Computed values

rev-vdW-DF2//r²SCAN+rVV10 predicts that the reaction GeH4(g) → GeH3* + H* (dissociative adsorption) at the two atoms of one dimer (bare Si and bare Si) on Cl-terminated Si(001)-(2×1) except at the reaction site (2.36 nm² surface cell) (remark: not checked against measurements) has an adsorption energy before reaction (negative if bound) of -0.58 eV and a reaction energy (from the separated reactants to the product) of -2.32 eV.
ωB97M-V//r²SCAN+rVV10 predicts that the reaction N-H* + Zr(NMe2)4 → N-Zr(NMe2)3* + HNMe2 (first ligand exchange) on α-cristobalite SiO2(101) with 4.9 NH2/nm² (1.63 nm² surface cell) (remark: not checked against measurements; the surface is metastable, as it has a lower form) has an adsorption energy before reaction (negative if bound) of -1.02 eV, a reaction energy (from the separated reactants to the separated products) of -0.45 eV, a reaction energy (from the separated reactants to the separated products, at the best site found) of -0.86 eV, a reaction energy (from the separated reactants to the adsorbed products, before desorption) of -1.54 eV and a desorption energy of the gaseous product of 1.10 eV.